PBEsol gives AlInGaBSbAs3 in Pm a formation energy per atom of -0.05 eV atom⁻¹. SCAN+rVV10 predicts that LiInSi2O6 in C222 (remark: doubtful: it includes the strain energy of another functional's geometry) has a formation energy per atom of -2.63 eV atom⁻¹. PBEsol gives trigonal TlMgBiBr6 in P312 a formation energy per atom of -1.15 eV atom⁻¹. PBEsol predicts that tetragonal Cu2GaTlS4 in I-42m has a formation energy per atom of -0.43 eV atom⁻¹.